Computed values

* a free-standing (101) film of 8 cation layers cut from polar orthorhombic (Pca21) Hf0.5Zr0.5O2, polar axis c, Hf and Zr in alternate planes, 1×2 cell, with 1 × (F⁻ added on the positive face and O replaced by F on the negative face) per 74 Å² cell: r2SCAN+rVV10 (remark: not checked against measurements; includes the effect of the field from its faces' net charge; the bare film is only metastable) energy change relative to the clean slab per surface charge pair added, with HF uptake and H$_2$O release (negative if favourable) -4.775 eV
* acetylacetonato complex Rh(acac)(CO) adsorbed on the (100) face of rhodium, acac: acetylacetonate: rev-vdW-DF2 Rh–C bond length in the adsorbate 1.96 Å
* HF$_2$⁻-mediated Hf–O bond scission in the HfO$_2$ model cluster HfF$_3$-OHf(OH)$_3$ in water, 3 further explicit waters, etchant at 1 mol/L, a path on which the metal first binds the new group: LC-ωPBE-D3(BJ)/SMD//B3LYP-D4 (remark: this method missed its lab check; includes the metal's uptake of water; the metal may hold too few waters; forms with a further bridge, which can be much lower, were left out) Gibbs energy change ΔG for forming the prereaction complex from the separated reactants at 25 °C -103.0 kJ/mol, ΔG at 25 °C from the separated reactants to the first transition state (Hf–F bond formation with hydrogen transfer) -75.6 kJ/mol, Gibbs free energy of the first intermediate (bond intact, new non-water ligand on the metal) relative to the separated reactants at 25 °C -175.3 kJ/mol, G(TS2) − G(separated reactants) for the Hf–F bond-forming and H-transfer step at 25 °C -131.5 kJ/mol, G$_{rel}$ of intermediate 2 after coordination of a new non-water ligand to the metal and before bond cleavage (25 °C, reference: separated reactants) -200.4 kJ/mol, relative Gibbs energy of TS3 (Hf-O scission, 25 °C, separated reactants = 0) -140.3 kJ/mol
* In-site-doped In$_2$O$_3$ (Ia-3) with [Se]/([Se] + [In]) = 3.12% (9.5×10²⁰ cm⁻³), periodic array of neutral dopants, site beside 6 O, at the undoped r2SCAN lattice, site symmetry 1, no spin-orbit coupling: LAK on r2SCAN geometries (remark: the same calculation in HSE06 missed its lab check; another form is close in energy, and other methods may prefer it) computed E$_g$(charged) − E$_g$(neutral) for the undoped host with as many extra electrons in jellium -0.006 eV, increase in the absorption threshold energy on adding the same number of electrons to the undoped host in jellium 1.180 eV, optical effective mass of the undoped host with the same number of electrons added in a jellium background 0.392 m0, unscreened plasma energy E$_p$ of the undoped host with an equal conduction-electron density on a uniform positive background 1.83 eV
* orthorhombic (Pca2_1) Hf$_{0.5}$Zr$_{0.5}$O$_2$(001) ferroelectric capacitor with Ti-terminated TiN(111) electrodes at zero bias, 8 cation planes thick, ordered alloy, rock-salt TiN strained to fit the film, single domain, polarization counted from cubic fluorite, with Sn in place of all the outermost cations at its top interface, at the top electrode: spin-polarized r2SCAN+rVV10 on geometries relaxed without spin (remark: the same calculation in r2SCAN+rVV10 missed its lab check; an interface reacted; includes any change in the interface's bonding) electron barrier change ΔΦ$_n$ upon polarization switching (away from the electrode minus toward it) 0.82 eV
* the gas-phase protolysis AlCl3 + CH3C(O)OH → Al(CH3C(O)O)Cl2 + HCl: r2SCAN-D4//ωB97X-D3(BJ) (remark: the same calculation in ωB97M-V missed its lab check on activation energies) H(TS) − H(separated reactants) at 298 K on the singlet (S = 0) surface -38.7 kJ/mol
* amorphous InGaZnO4 with 6.9 OH per nm², band of the bend of OH bonded to two Zn (the 3rd highest in wavenumber of 3 such; one mode per cell) at the reacting site before the step O-MoO2Cl* + H2O → O-MoO2(OH)* + HCl (earlier: MoO2Cl2 binds at O-H and loses Cl as HCl), 1.2 nm² cell: DFT-PBEsol (remark: not checked against measurements; one small patch, and a learned potential made the glass) IR band intensity per simulation cell (electric field along the surface normal) 14 km/mol
* aqueous cleavage of the Si-H bond of SiH$_3$-H by HF$_2$⁻ with NH$_4$⁺, 3 further explicit waters, etchant at 1 mol/L, its parts already together, associative path: ωB97M-V/C-PCM//B3LYP-D4 (remark: this method missed its lab check) activation free energy at 25 °C (largest rise from the reactants or any earlier minimum) 76.2 kJ/mol, common logarithm of the transition-state theory (TST) rate per bond per second with 1 molar pre-associated etchant at 25 °C -0.6
* polar orthorhombic (Pca21) HfO2 with Ca on 6.25% of the cation sites and Ta on 12.5% of the cation sites, stress-free, one quasi-random Hf26Ta4Ca2O64 cell, uniform polarization reversal with oxygen crossing the cation planes, through Pbcm: DFT-PBEsol (remark: not checked against measurements) activation barrier for ferroelectric switching 155.4 meV per formula unit, total energy change on polarization reversal with the dopant configuration frozen 2.6 meV per formula unit, P$_s$ = ΔP/2 along the c axis 68.6 μC/cm2
* Zr(CH$_3$)Br$_3$* + H* → ZrBr$_3$* + CH$_4$* step on Al-terminated ZrAl$_3$(110) with the D0₂₃ structure: RPBE//rev-vdW-DF2 barrier height from the separately adsorbed reactants 0.83 eV
* amorphous indium gallium zinc oxide with an atomic ratio of In:Ga:Zn = 5:1:3, Zn atom (bonded to 5 O; to 4 O without the defect; 2.56 Å from the defect) at interstitial H (charge +1; as a hydroxyl; nearest metals Zn at 2.6 Å, In at 2.6 Å, In at 2.7 Å, In at 2.7 Å and In at 2.8 Å): DFT-r2SCAN (remark: not checked against measurements; a learned potential made the glass; without the cell's charged background, about 0.2 eV higher per unit of positive charge; with the core hole its sign may differ) ΔE$_B$(Zn 1s, initial state) with respect to the pristine-film Zn average 0.28 eV, initial-state ΔBE(Zn 1s) vs. the same atom without the defect 0.07 eV
* amorphous In-Ga oxide (In:Ga = 1:2), O atom (bonded to 1 In and 2 Ga; 3.18 Å from the defect) at an O vacancy (charge 0; the missing O was bonded to 2 In and 1 Ga; nearest metals Ga at 1.4 Å, In at 2.1 Å, In at 2.5 Å, Ga at 2.9 Å and Ga at 3.3 Å): HSE06 on r2SCAN geometries (remark: such values missed their lab check; a learned potential made the glass; the sign means little, as η is near 1) ¹⁷O NMR quadrupolar coupling parameter C_Q 4.81 MHz
* 4H-carborundum, complex of a Ga-for-Si substitution and a Sc-for-Si substitution (GaSi–ScSi), 4H polytype, charge -1, spin 1/2, on the hexagonal site of Si and the quasi-cubic site of Si, about Cs symmetry, nucleus: C with 2 Si at 1.82 to 1.83 Å, 1 Ga at 2.00 Å and 1 Sc at 2.12 Å, with the most spin: DFT-HSE06 ¹³C hyperfine tensor eigenvalue with the smallest absolute value 0.31 MHz, intermediate-magnitude principal value of the ¹³C hyperfine tensor 1.07 MHz, largest-magnitude principal component of the carbon-13 HFC tensor 162 MHz, core polarisation term of the ¹³C isotropic HFCC -62.2 MHz
* XeF$_2$ adsorption on clean P6_3mc ZnO(10-10), coverage 0.75 per nm², intact: ωB97M-V//r2SCAN+rVV10 (remark: not checked against measurements; at best metastable, as a reacted form is lower in r2SCAN+rVV10) binding energy to the surface (negative if bound) -0.86 eV
* monoclinic P21/c ZrO$_2$ co-doped with Y (6.25%) and Mo (3.12%) on the cation sublattice, stress-free, one quasi-random Zr29Y2MoO64 cell: r2SCAN+rVV10 (remark: not checked against measurements) polycrystalline bulk modulus in the Hill approximation 157 GPa, G$_{VRH}$ 89 GPa
* gallium(III) nitride (GaN), complex of a F-for-N substitution and a S-for-N substitution (FN–SN), net spin 1 μB at charge +2 and 0 μB at charge +1: DFT-HSE06 (remark: one charge is never the lowest (negative U); the pair isn't bound at some charges; such values missed their lab check) reorganization energy in charge state +2, from the optimized geometry of charge state +1 1.02 eV, Huang–Rhys factor on the q = +2 potential energy surface, starting from the q = +1 structure 42, effective vibrational quantum ħΩ at charge +2 along the generalized coordinate Q between charge states +2 and +1 22 meV, reorganization energy in charge state +1, from the optimized geometry of charge state +2 1.09 eV, Huang–Rhys factor on the q = +1 potential energy surface, starting from the q = +2 structure 33, effective vibrational quantum ħΩ at charge +1 along the generalized coordinate Q between charge states +2 and +1 30 meV
* Si$_{0.5}$Ge$_{0.5}$(100)(2×1) with two H per dimer (one on each atom), etch step (*GeH)(*Si)2SiH + Cl2(g) → (*Si)2SiHCl + *GeHCl (Cl2 breaking the Si-Ge dimer bond), at the Si that starts bonded to H at 1.49, Si at 2.35, Si at 2.36 and Ge at 2.46 Å, whose 2.46 Å bond breaks, 1.22 nm² cell: HSE06-D3(BJ)//r2SCAN+rVV10 (remark: its k-points omit Γ, so the gap may be too wide; one random arrangement of the alloy) computed band gap of the thin slab before the reaction step, including surface states 2.07 eV, energy of the highest occupied state of the initial slab, referenced to vacuum -5.24 eV, vacuum-aligned LUMO level of the starting slab -3.17 eV, computed transition-state bandgap of the thin slab with surface states 1.33 eV
* a bilayer of GaSe-type Ga2SeTe (Te-Ga-Ga-Se from the bottom) on SnSe2 in AbC BccB stacking, sites lettered from the bottom, anions in capitals, strained to a common lattice: rev-vdW-DF2 (remark: not checked against measurements; rough, as the gap is nearly or fully closed) electrostatic potential step Δφ across the slab (vacuum above minus below) 141.2 mV, rigid-layer shear mode frequency 14.3 1/cm, rigid-layer breathing mode frequency 25.5 1/cm
* bare NiAl(110), ordered monolayer of the sulfonic acid C4H10O3S (R-SO3H → RSO3* + ½ H2, R = butyl), 3.46 molecules per nm², 2 per cell: rev-vdW-DF2 (remark: this kind of calculation missed its lab check; such changes were mostly too negative) work function shift ΔΦ on coating -0.72 eV
* A-type lanthanum(III) oxide, Y-for-La substitution (YLa), charge -1, spin 1/2, about Cs symmetry, nucleus: La with 7 O at 2.35 to 2.83 Å, 3.83 Å from the atom with the most spin, mean of 2 alike: PBEsol on HSE06 geometries (remark: hardly checked against measurements for such a metal; the defect's images may have set the spin's place; the orbital term is left out, and may be large; the isotropic part lacks core polarization) isotropic HFCC for lanthanum-139 -0.97 MHz, b(¹³⁹La) (A∥ = a$_{iso}$ + 2b) 4.06 MHz
* the gas-phase insertion WBr5 + SiHCl → W(SiHBrCl)Br4: collision theory for hard spheres 5 Å across (remark: not checked against measurements; no saddle was found, and the real rate may be far lower; may be far slower at low pressure; a second search found a slower path, over a saddle) upper-bound log₁₀[k$_∞$(100 °C)/(cm³ molec⁻¹ s⁻¹)] -9.5, upper-bound log₁₀[k$_∞$(200 °C)/(cm³ molec⁻¹ s⁻¹)] -9.5, upper-bound log₁₀[k$_∞$(300 °C)/(cm³ molec⁻¹ s⁻¹)] -9.4, upper-bound log₁₀[k$_∞$(400 °C)/(cm³ molec⁻¹ s⁻¹)] -9.4
* (11-26)[1-100] symmetric tilt grain boundary in hcp Hf: DFT-r2SCAN (remark: not checked against measurements) single-crystal cleavage work parallel to the boundary planes 4.36 J/m^2
* clean (111) surface of platinum, band of the Pt-O stretch of O bonded to Mo and Pt (mixed with the skeletal bend at Mo bonded to Cl, two O and three Pt; one mode per cell) at the reacting site after the step MoO2Cl2 → MoO2Cl* + Cl*, 1.1 nm² cell: rev-vdW-DF2 (remark: the product may have lower forms) mean length of the bonds involved in the stretch 2.157 Å
* hydroxylated α-cristobalite SiO$_2$(101) (single silanols, 4.9 OH/nm²), band of the Hf-O stretch of O bonded to Hf and Y (one mode per cell) at the reacting site after the step Y-O-H* + HfCl4 → Y-O-HfCl3* + HCl (earlier: YCp3 binds at O-H and loses Cp as CpH, then H2O replaces the grafted group's Cp with OH, releasing CpH (twice)), 1.6 nm² cell: rev-vdW-DF2 (remark: such values missed their lab check in r2SCAN+rVV10; one OH had gained or lost an atom beforehand, which the equation doesn't show; the product may have lower forms) harmonic vibrational frequency 810 1/cm
* gas-phase dissociation Mg(OH)(Me-amd)⁺ → Mg(OH)⁺ + Me-amd, Me-amd: N,N'-dimethylacetamidinato: ωB97M-V//ωB97X-D3(BJ) (remark: not checked against measurements) ΔE of dissociation at 0 K 4.11 eV
* amorphous indium gallium zinc oxide with an atomic ratio of In:Ga:Zn = 3:1:1, In atom (bonded to 5 O; 3.84 Å from the defect) at an O vacancy (charge +2; the missing O was bonded to 1 In, 1 Ga and 1 Zn; nearest metals In at 2.1 Å, Ga at 2.1 Å, Zn at 2.4 Å, In at 3.2 Å and Ga at 3.3 Å): DFT-r2SCAN (remark: not checked against measurements; a learned potential made the glass; without the cell's charged background, about 0.2 eV higher per unit of positive charge; with the core hole its sign may differ) ΔE$_B$(In 1s, initial state) with respect to the pristine-film In average -0.21 eV, initial-state ΔBE(In 1s) vs. the same atom without the defect 0.17 eV
* Ta (space group Im-3m), Hf on Ta's site at the ⟨100⟩ edge dislocation, Burgers vector ⟨100⟩, line along ⟨011⟩, glide plane (011), one defect per 9.3 Å of line: DFT-PBEsol (remark: the same calculation in r2SCAN missed its lab check) dislocation binding energy E$_b$ (E$_b$ > 0 means attraction) 1.06 eV
* aminated monoclinic HfO2(001), with 3.8 bridging NH2 and 3.8 bridging OH per nm², surface Hf atom (bonded to 5 O and N, and to O of the adsorbate; 1.2 Å below the adsorbate-free surface's top heavy atom) beside intact adsorbed EtOH, coverage 0.95 per nm²: PBEsol ΔSCF on r2SCAN+rVV10 geometries (remark: its lab check passed, but had no case like this; the surface is metastable, as it has a lower form; its calibration, in a metal, may not carry over; less sure for a transition metal in a compound) E$_B$(Hf 4f7/2) (adsorbate-free surface E$_{vac}$ = 0, calibrated to one experimental line) 20.27 eV
* pre-reaction complex of the gas-phase protolysis Sc(OH)$_2$Cl + H$_2$O → Sc(OH)$_3$ + HCl, singlet: PW6B95-D3(BJ)//ωB97X-D3(BJ) (remark: not checked against measurements) H − H(separated reactants) at 298 K -94.1 kJ/mol
* F at the Σ5 CSL twist boundary on the (001) plane of fcc Cu, 1.56 solute atoms per nm²: RPBE (remark: the same calculation in r2SCAN missed its lab check) energy change on moving the solute from its most stable bulk Cu site to the most stable segregation site (negative if bound) -0.64 eV
* amorphous MgSiO$_3$ network, reaction Si-O + H2 → Si-H + H-O of one molecule with one Si-O bond, at one 1.73 Å bond picked as typical, with the attacked Si bonded to 4 O, and the leaving O to 2 Si and 1 Mg at angles of 94° and 158° to the bond, with the molecule beside it, before it reacts: r2SCAN+rVV10 (remark: a learned potential made the glass) Bader atomic charge Q of the attacked silicon centre 3.21 e, Bader effective charge of the departing O atom -1.66 e, Bader effective charge of the attacking H atom from the molecule 0.02 e, atoms-in-molecules (AIM) net charge of the transferred hydrogen -0.06 e
* [Co(CH$_2$N$_5$)(H$_2$O)$_5$]²⁺ + CH$_2$N$_5$⁻ = [Co(CH$_2$N$_5$)(CH$_3$N$_5$)(OH)(H$_2$O)$_3$]⁺ + H$_2$O (aqueous), ligand, in any protonation state: 5-aminotetrazolate: ωB97M-V/C-PCM//B3LYP-D4 with no outer waters (remark: the same calculation in ωB97M-V/SMD missed its lab check; a ligand is largely a radical, so the oxidation state is only formal) log10 of the complex formation constant at 25 °C 8.1